Simulation summary

Within LAK on r²SCAN geometries, a Zn atom (bonded to 4 O; 3.95 Å from the defect) at an O vacancy (charge 0; the missing O was bonded to 1 In, 2 Ga and 1 Zn; nearest metals In at 1.6 Å, Ga at 2.0 Å, Zn at 2.1 Å, Ga at 2.2 Å and Zn at 3.6 Å) in amorphous In-Ga-Zn oxide (In:Ga:Zn = 1:3:2) (remark: such values missed their lab check; a learned potential made the glass) is found to have a ⁶⁷Zn NQCC (C_Q) of 41.3 MHz. Within DD-PBE0 on HSE06 geometries, substitutional Zn on the Sn site in rutile tin(IV) oxide (charge 0, spin 1, about C2v symmetry, nucleus: Sn with 6 O at 2.01 to 2.08 Å, 4.71 Å from the atom with the most spin, mean of 2 alike) (remark: a lower, rearranged state exists; the isotropic part lacks core polarization) is found to have an a_iso(¹¹⁹Sn) of 7.12 MHz and an axial component b of the tin-119 hyperfine tensor (A∥ = A_iso + 2b) of 0.14 MHz. A Zn atom (bonded to 4 O; 3.81 Å from the defect) at an O vacancy (charge +2; the missing O was bonded to 3 In; nearest metals In at 2.3 Å, In at 2.5 Å, In at 3.0 Å, In at 3.6 Å and In at 3.7 Å) in amorphous In-Zn-O with In:Zn = 5:1 was studied in HSE06 on r²SCAN geometries (remark: such values missed their lab check; a learned potential made the glass; includes a lasting rearrangement of the glass), where its ⁶⁷Zn NQCC (C_Q) equals -27.2 MHz. An O atom (neighbours Ga at 1.86 Å (which has 4 O), In at 2.08 Å (5 O), In at 2.17 Å (6 O)) in InGaZnO4 quenched into the amorphous state at 3 K ps⁻¹ (non-defective cell, melt-quench realization 8, spectrum broadened by 1 eV, photon energies calibrated using the experimental ZnO peak) was studied in r²SCAN with half a core hole (remark: not checked against measurements; a learned potential made the glass), where its σ_peak (O K-edge absorption, 1st of 2 peaks) equals 0.96 Mb and its oxygen K-edge photoabsorption cross section at peak 2 of 2 equals 1.32 Mb. Mode I cleavage on (01-12) in Co (cobalt metal) (space group P63/mmc) (split where the atomic layer spacing is 0.97 Å) was studied in GGA-PBEsol, where its bonds cut per unit area of the cleavage plane equals 69.9 per nm² and its constrained (uniaxial-strain) modulus M normal to the plane equals 403 GPa. Within r²SCAN, substitutional Ti on the Hf site next to a H interstitial in monoclinic hafnium(IV) oxide (M_tot = 0 μ_B at q = -1, M_tot = 1 μ_B at q = -2, metastable state at q = -2) (remark: one charge is never the lowest (negative U); the pair isn't bound at some charges) is found to have a configuration-coordinate difference ΔQ between the q = -1 and q = -2 equilibrium geometries of 2.13 amu^½ Å and a maximum ionic displacement between the -1 and -2 charge states of 0.41 Å. Si(SiH3)F2-H + H2O (aqueous Si–H cleavage, NH3-assisted, Si cluster model) (3 additional explicit H₂O, etchant at 1 mol L⁻¹, associative reaction path) was studied in LC-ωPBE-D3(BJ)/SMD//B3LYP-D4 (remark: this method missed its lab check), where its Gibbs energy change ΔG for forming the prereaction complex from the separated reactants at 25 °C equals 25.6 kJ mol⁻¹, its Gibbs free energy of the first transition state (Si-O bond formation and 2 H transfers) relative to the separated reactants at 25 °C equals 21.8 kJ mol⁻¹, its Gibbs free energy of the intermediate (adduct) relative to the separated reactants at 25 °C equals -24.5 kJ mol⁻¹, its Gibbs free energy of TS2 (Si–H bond cleavage with H transfer) relative to the separated reactants at 25 °C equals 40.7 kJ mol⁻¹ and its relative Gibbs energy of the post-reaction complex (25 °C, separated reactants as zero) equals -96.9 kJ mol⁻¹. Ga at a substitutional site next to a Co interstitial in diamond cubic elemental silicon (space group Fd-3m) (charge 0, spin 1, about C3v symmetry, nucleus: Si with 4 Si at 2.35 to 2.36 Å, 4.52 Å from the atom with the most spin, mean of 3 alike) was studied in r²SCAN on HSE06 geometries, where its integrated spin magnetization in the atom's Voronoi volume equals 0.007 electrons. Within r²SCAN ΔSCF, S at a substitutional site next to Sn at a substitutional site in alpha-germanium (at the measured lattice, charge +2, atom: Sn with 3 Ge at 2.59 Å and 1 S at 2.65 Å, part of the defect) (remark: such values missed their lab check, which had only other elements; one k-point can split like atoms by about 0.3 eV) is found to have an initial-state component of the Sn 3d XPS chemical shift, referenced to tin substituting for germanium in the 0 charge state of 1.02 eV. Within HSE, substitutional Ni on the Ti site in rutile (titanium(IV) oxide) (charge +2, spin 1, about Cs symmetry, nucleus: O with 3 Ti at 1.93 to 2.04 Å, 2.75 Å from the atom with the most spin) (remark: a lower, rearranged state exists; the ground state is unsure) is found to have an integrated p spin density inside the atomic PAW sphere of 0.042 electrons. A Ga atom (bonded to 5 O at 1.86 to 2.09 Å) in amorphous InGaZnO_x (In/Ga/Zn molar ratio 1/4/1) (melt-quench model no. 6, without defects) was studied in HSE06 on r²SCAN geometries (remark: such values missed their lab check; a learned potential made the glass), where its ⁷¹Ga C_Q equals 20.8 MHz. Within r²SCAN, a Ga atom (bonded to 4 O; to 5 O without the defect; 3.92 Å from the defect) at an O vacancy (charge +2; the missing O was bonded to 1 Ga and 2 Zn; nearest metals Zn at 1.9 Å, Ga at 2.2 Å, Zn at 2.6 Å, Ga at 3.2 Å and Ga at 3.9 Å) in amorphous Ga-Zn oxide (Ga:Zn = 1:2) (remark: not checked against measurements; a learned potential made the glass; includes a lasting rearrangement of the glass; without the cell's charged background, about 0.2 eV higher per unit of positive charge; with the core hole its sign may differ) is found to have a ΔE_B(Ga 1s, initial state) with respect to the pristine-film Ga average of -0.08 eV and a Ga 1s binding energy shift in the initial-state approximation, relative to the same atom without the defect of -0.36 eV.